With rev-vdW-DF2, we obtain for a neutral Se-on-Sn antisite (Se_Sn) in a sheet of PdSnSe4 (36-atom cell) an ionization energy of 5.72 eV.
Calculations on Co2Pd2PtMn4 (C2/m) with TM (remark: doubtful: it includes the strain energy of another functional's geometry) yield a formation energy of -0.01 eV/atom.
Calculations on Se-site P (P_Se) (site 3 of 4) in Sn5S6Se4 (Cm) (1 in 8) with r²SCAN+D3(BJ) yield a substitution energy of 1.98 eV.
Calculations on LiRhS2 (P-3m1) with PET-OMat-S (machine-learned potential) yield an elastic constant C44 of 30.51 GPa, a Poisson's ratio (Hill average) of 0.274, a longitudinal speed of sound in a polycrystal of 5.287 km/s, a transverse speed of sound in a polycrystal of 2.952 km/s and an elastic Debye temperature of 389.3 K.